We ran ωB97X-D3(BJ) on the gas-phase oxidative addition Ru(PhEt) + Si2H6 → Ru(PhEt)(SiH3)2 (PhEt: ethylbenzene) (remark: a species has a lower, rearranged form; the bond is only partly broken in the product; a species is a high-lying triplet, not what would really form) and found that its d(Si–Si) of the cleaved bond in the product is 2.80 angstrom, its Mayer bond index of the former Si–Si bond in the product is 0.32, its Ru-Si distance (shorter new bond in the product) is 2.37 Å, its Ru-Si Mayer bond order (shorter new bond in the product) is 0.84, its Ru-Si distance (longer new bond in the product) is 2.38 Å and its Ru-Si Mayer bond order (longer new bond in the product) is 0.82.
We ran B3LYP-D4/C-PCM with no outer waters on aqueous [In(NH2OH)3(H2O)3]³⁺ (octahedral, singlet, ligand bound by 3 O on N, protonated at amine N ×3; ligand, in any protonation state: hydroxylamine) and found that its highest harmonic vibrational frequency is 3795 cm^-1.
When a Zn atom (neighbours O at 1.94, 1.94 and 1.96 Å; nearest metal Zn at 2.57 Å; 1.88 Å from the defect) at an O vacancy (charge +1; the missing O was bonded to 1 In, 1 Ga and 2 Zn; nearest metals Zn at 1.9 Å, Zn at 1.9 Å, Ga at 2.0 Å, In at 2.4 Å and In at 3.3 Å) in amorphous 2:3:1 indium-gallium-zinc oxide is calculated with LAK on r2SCAN geometries (remark: a learned potential made the glass; the structure isn't a minimum in HSE06; this form is never the stable one in HSE06), the integrated s spin density within the atom's PAW sphere is 0.053 electrons, the p component of the local spin magnetization in the PAW sphere is 0.061 electrons and the d spin density integrated over the atom's PAW sphere is 0.008 electrons.
We ran optB86b-vdW on r2SCAN geometries on Cu on the N site (Cu_N) in tantalum nitride (TaN) in P-6m2 (rich limits from the elemental reference phases or the onset of spontaneous vacancy formation, neglecting secondary compound phases) (remark: not checked against measurements; may not be converged with the cell's size) and found that its defect formation energy of dissolved Cu, Ta-rich chemical potentials, bulk Cu reference is 6.07 eV and its defect formation energy of dissolved Cu, N-rich chemical potentials, bulk Cu reference is 8.74 eV.
We ran r2SCAN with a full core hole on an O atom (neighbours In at 2.05 Å (which has 6 O), In at 2.11 Å (5 O), In at 2.20 Å (6 O)) in amorphous 3:1:2 indium-gallium-zinc oxide (pristine, quenched model 3, 1 eV broadening, energies calibrated against the measured ZnO peak) (remark: not checked against measurements; a learned potential made the glass) and found that its O K-edge XANES peak height (absolute cross section, peak 1 of 3) is 1.13 Mb, its absolute height of the 2nd of 3 peaks in the oxygen K-edge absorption spectrum is 0.74 Mb and its oxygen K-edge X-ray absorption cross section at peak 3 of 3 is 0.64 Mb.
We ran RPBE//rev-vdW-DF2 on BHN(CH3)2* dissociation to BN(CH3)2* + H* at the (110) surface of molybdenum and found that its reaction barrier measured from the adsorbed reactant is 0.33 eV.
We ran LAK on r2SCAN geometries on an O atom (bonded to 3 In; 3.14 Å from the defect) at an O vacancy (charge 0; the missing O was bonded to 1 In, 1 Ga and 2 Zn; nearest metals Zn at 1.5 Å, Ga at 1.7 Å, In at 1.9 Å, Zn at 2.6 Å and Zn at 3.6 Å) in amorphous 2:1:2 indium-gallium-zinc oxide (remark: such values missed their lab check; a learned potential made the glass; the sign means little, as η is near 1) and found that its ¹⁷O C_Q is -3.12 MHz.
When bis(ethylcyclopentadienyl)ruthenium adsorbed on O-covered TiN(111) (1 ML O in the sites the next N layer would occupy), 1/3 of the O carrying H (A = 0.93 nm² per cell) is calculated with transition-state theory on rev-vdW-DF2//r2SCAN+rVV10 (remark: not checked against measurements; crowded by its periodic images), the Arrhenius activation energy for molecular desorption (250 °C) is 1.01 eV, the common logarithm of k_des in s⁻¹ for the molecularly adsorbed species leaving intact at 150 °C is 5.6, the common logarithm of k_des in s⁻¹ for the molecularly adsorbed species leaving intact at 250 °C is 7.9, the common logarithm of k_des in s⁻¹ for the molecularly adsorbed species leaving intact at 350 °C is 9.4 and the common logarithm of k_des in s⁻¹ for the molecularly adsorbed species leaving intact at 450 °C is 10.5.
When an Al atom (bonded to 2 C and Cl, and to F of the surface) of intact adsorbed AlMe2Cl on F-terminated amorphous Al2O3 (7.2 F nm⁻²) (at a coverage of 0.90/nm²) is calculated with r2SCAN ΔSCF on r2SCAN+rVV10 geometries (remark: its lab check passed, but had no case like this; one small patch, and a learned potential made the glass; the surface is metastable, as it has a lower form; its calibration, in a metal, may not carry over; a bond of the surface opens), the Al 2p3/2 binding energy (referenced to the vacuum level of the adsorbate-free surface, calibrated to one measured line) is 80.08 eV.
We ran r2SCAN+rVV10//rev-vdW-DF2 on an adlayer of atomic B on Ni(111) (0.85 nm² cell) (remark: not checked against measurements; the surface itself rearranges; lies above a mixture of thinner and denser layers in rev-vdW-DF2) and found that its E_f per adsorbate at 4.7 nm⁻² (average, referenced to BH3(g) and H2(g)) is -1.14 eV.
When the gas-phase reaction Zn(SiH3)Cl → Zn(SiH3) + Cl is calculated with a collision-limit estimate on ωB97M-V//PBE0-D3(BJ) (remark: not checked against measurements), the maximum possible log10 k∞ at 200 °C, k∞ in s⁻¹ is -32.7, the maximum possible log10 k∞ at 300 °C, k∞ in s⁻¹ is -24.0 and the maximum possible log10 k∞ at 400 °C, k∞ in s⁻¹ is -17.9.
We ran PBEsol ΔSCF on HSE06 geometries on a Ga atom (bonded to 4 N at 1.94 to 1.97 Å; 3.4 Å from the defect's centre; 3.9 Å into the GaN from the interface at the N face (000-1) of GaN) at interstitial H (charge +1; 5.2 Å into the GaN from the interface at the N face (000-1) of GaN) in a stack of GaN with SiO2 films on its polar faces (remark: atoms' shifts narrowly missed their lab check; one small model of the interface) and found that its ΔE_B(Ga 2p) with respect to the mean E_B inside the GaN without the defect is 0.40 eV, its gallium 2p chemical shift excluding final-state screening, referred to the average photoemission line inside the GaN without the defect is 0.39 eV and its core-hole screening term in the gallium 2p photoemission shift from the mean line inside the GaN before the defect is introduced is 0.01 eV.
We ran rev-vdW-DF2//r2SCAN+rVV10 on the etch reaction LaF3(s) + 3 CH4(g) → La(CH3)3(g) + 3 HF(g) of LaF3 bulk phase in P-3c1 (remark: only r2SCAN+rVV10 has a lab check's verdict) and found that its net reaction energy per atom removed is 12.38 eV.
When the reaction Si-H + H2 → Si-H + H2 of one molecule with one Si-H bond in a-SiCN:H with 39 at.% H (modeled as Si36N22C28H54) (for one reaction site picked to give a low-energy transition state, where H bonded to 1 Si is displaced from Si bonded to 1 H, 2 N and 1 C, breaking a 1.49 Å bond) is calculated with PBE0-D3(BJ) on r2SCAN+rVV10 geometries (remark: barely checked against measurements; the glass is a bond-switching model; other bonds change too; probably about 0.2 eV too low, to judge by coupled cluster on molecules), the E_TS (vs. free gas + empty glass) is 2.37 eV and the energy barrier relative to the most stable pre-reaction complex at the bond is 2.51 eV.
We ran r²SCAN on YRh2 in Fd-3m (r²SCAN geometry) and found that its ballistic conductance per unit area across the (001) plane is 0.463 ×10¹⁵ S/m², its ballistic conductance per unit area across the (110) plane is 0.457 ×10¹⁵ S/m² and its ballistic conductance per unit area across the (111) plane is 0.447 ×10¹⁵ S/m².
When gaseous Hf(NH3)⁺ (doublet, cation of: amminehafnium) is calculated with ωB97X-D3(BJ), the energy of zero-point vibrations is 1.025 eV, the ω_min (harmonic) is 353 cm^-1 and the highest harmonic vibrational frequency is 3510 cm^-1.